First-principles data

Formula  Space group  Functional  Result
AgW<sub>3</sub>  Cmmm  vdW-DF-cx  heat of formation 0.31 eV per atom
K2CuAs  Cmcm  hybrid DFT (HSE06)  maximum phonon frequency at Γ (simulation cell) 269.3 cm⁻¹